Calculated properties

According to r2SCAN, Lu2FeS4 in Fd-3m has an avg. spin mag. moment per Fe (own + induced) of 3.98 Bohr magnetons. At the r²SCAN+U level, MnSb4O6Cl2 in #19 shows an avg. spin mag. moment per Mn (own + induced) of 5 Bohr magnetons. At the r²SCAN+U+rVV10 level, Mg3VI8 in #166 shows an avg. spin mag. moment per V (own + induced) of 3 Bohr magnetons. According to r2SCAN, LaCo2Ga2 in #139 (remark: With all its spins parallel, the crystal lies 77 meV per spin above this order in r2SCAN, which is far less than in the model. So its spins don't follow the model, and none of these values can be relied on) has an avg. spin mag. moment per Co (own + induced) of 0.85 Bohr magnetons.